Calculated properties

amorphous In-Zn oxide (In:Zn = 5:1), O atom (bonded to 4 In; 3.92 Å from the defect) at an O vacancy holding one H (charge -1; as H on metal; the missing O was bonded to 3 In; nearest metals In at 1.8 Å, In at 2.1 Å, In at 2.4 Å, In at 3.4 Å and In at 3.6 Å); r²SCAN (remark: such values missed their lab check; a learned potential made the glass; it may ionize in a larger cell; metals trap two of the electrons, and in HSE06 such forms are almost never as stable as charge +1); ¹⁷O NMR quadrupolar coupling parameter C_Q 2.18 MHz; EFG tensor asymmetry 0.68
amorphous In-Ga-O with In:Ga = 1:2, O atom (bonded to 3 Ga; 2.96 Å from the defect) at interstitial H (charge -1; as a hydroxyl; nearest metals Ga at 2.4 Å, In at 2.8 Å, Ga at 2.9 Å, Ga at 3.1 Å and Ga at 3.4 Å); HSE06 on r2SCAN geometries (remark: such values missed their lab check; a learned potential made the glass; metals trap two of the electrons, and in HSE06 such forms are almost never as stable as charge +1); ¹⁷O NMR quadrupolar coupling parameter C_Q 6.16 MHz
amorphous In-Zn-O with In:Zn = 1:3, O atom (bonded to 2 In and 2 Zn at 1.92 to 2.28 Å), melt-quench model no. 6, without defects; r2SCAN with semicore states (remark: such values missed their lab check; a learned potential made the glass); ¹⁷O NMR quadrupolar coupling parameter C_Q -2.46 MHz
amorphous form of Ga2O3, O atom (bonded to 3 Ga; 2.88 Å from the defect) at an O vacancy holding two H (charge +2; as one H on metal and a hydroxyl; the missing O was bonded to 3 Ga; nearest metals Ga at 1.8 Å, Ga at 1.8 Å, Ga at 2.3 Å, Ga at 2.9 Å and Ga at 3.3 Å); HSE06 on r2SCAN geometries (remark: such values missed their lab check; a learned potential made the glass); ¹⁷O NMR quadrupolar coupling parameter C_Q 6.41 MHz
amorphous form of In2O3, O atom (bonded to 4 In; 2.76 Å from the defect) at interstitial H (charge -1; as a hydroxyl; nearest metals In at 2.4 Å, In at 2.5 Å, In at 2.7 Å, In at 2.9 Å and In at 2.9 Å); LAK on r2SCAN geometries (remark: such values missed their lab check; a learned potential made the glass; it may ionize in a larger cell; metals trap two of the electrons, and in HSE06 such forms are almost never as stable as charge +1; includes a lasting rearrangement of the glass); ¹⁷O NMR quadrupolar coupling parameter C_Q -1.23 MHz
amorphous Ga-Zn-O with Ga:Zn = 5:1, O atom (bonded to 2 Ga and 1 Zn at 1.81 to 2.02 Å), melt-quench model no. 8, without defects; LAK on r2SCAN geometries (remark: such values missed their lab check; a learned potential made the glass); ¹⁷O NMR quadrupolar coupling parameter C_Q 5.16 MHz
amorphous In-Ga-Zn oxide (In:Ga:Zn = 2:3:1), O atom (bonded to 2 Ga and 1 Zn; to 2 Ga and 2 Zn without the defect; 2.36 Å from the defect) at an O vacancy (charge 0; the missing O was bonded to 1 In and 2 Ga; nearest metals In at 1.3 Å, Ga at 1.8 Å, Ga at 2.4 Å, In at 3.3 Å and Zn at 3.5 Å); r²SCAN (remark: such values missed their lab check; a learned potential made the glass); ¹⁷O NMR quadrupolar coupling parameter C_Q 4.81 MHz; EFG tensor asymmetry 0.77
a-InGaZnO (In:Ga:Zn = 1:3:6), O atom (bonded to 1 Ga and 2 Zn; 1.96 Å from the defect) at interstitial H (charge -1; as a hydroxyl; nearest metals Zn at 2.2 Å, Zn at 2.4 Å, Ga at 2.4 Å, Zn at 2.7 Å and Zn at 2.8 Å); LAK on r2SCAN geometries (remark: such values missed their lab check; a learned potential made the glass; metals trap two of the electrons, and in HSE06 such forms are almost never as stable as charge +1; includes a lasting rearrangement of the glass); ¹⁷O NMR quadrupolar coupling parameter C_Q -3.40 MHz